First-principles data

r2SCAN+SOC predicts that Mo2Ta3C5 (Immm) ((100)-plane biaxial strain: +1%) has a calculated bandgap of 0.0 eV.